DFT results

According to an optimally tuned hybrid (PBE-based), K4Al3Si3O12Cl [P-43n] has a calculated excess of the least direct gap over the band gap, by the optimally tuned hybrid of 0.00 eV, a tuned share of exact exchange at short range of 54.6 % and a spread of the Wannier function that it's tuned on of 1.44 Å². At the r²SCAN level, HgPbF$_{6}$ [P312] shows a density of 6.75 g/cm³, an energy above competing phases of -9 meV/atom and a cohesive energy of 2.97 eV/atom.